At the r2SCAN meta-GGA level, LuB6 in Pm-3m shows a smallest principal plasma frequency ħω_p of 5.89 eV, a solar absorptance α_s (flat surface) of 42 %, a negative of the ratio of the real to the imaginary part of the permittivity at 555 nm of 0.00, a reflectance R at λ = 555 nm of 16 %, a light transmittance τ_v of a layer of thickness 10 nm under daylight illumination of 77 % and a ΔR between polarizations at 555 nm of 0 points. At the r²SCAN+rVV10 level, NaCaBe4As4 (sodium calcium beryllium arsenide) in Cmmm, no. 65 shows a magnetic moment of 0.0 Bohr magnetons per atom. At the r2SCAN meta-GGA level, WOBr3 in C2/m, no. 12 shows an electronic part of the relative permittivity (ε_el) of 5.62, a wavenumber of the softest optical phonon of 27 1/cm, a max. Gamma-point phonon frequency (incl. LO/TO splitting) of 758 1/cm, a maximum refractive index n over all polarization directions of 2.64 and a largest principal Born effective charge of W of 10.87 e. According to r2SCAN meta-GGA, La2Ni2I (lanthanum nickel iodide) in Ama2, no. 40 has an atomic volume of 26 Å³ per atom. At the r2SCAN meta-GGA level, intermetallic SrPt3Ga2 in P6/mmm, no. 191 shows a volumetric mass density of 12.24 g/cm3, an energy relative to competing phases of -64 meV per atom, a cohesive energy per atom of 5.03 eV per atom and an electronic DOS g(E_F) of 0.21 per eV per atom. According to HSE06+D3, HgIF in I212121 has an atomic volume of 29 Å³ per atom. At the r²SCAN, of the electrons alone, at long wavelengths level, Cs2BiReO6 (cesium bismuth rhenium oxide) in R3m, no. 160 shows an index of refraction of 1.767 and a birefringence magnitude of 0.064. At the linear response in PBEsol level, HfTcSb (hafnium technetium antimonide) in I4/mmm, no. 139 shows a λ_ep of 0.40.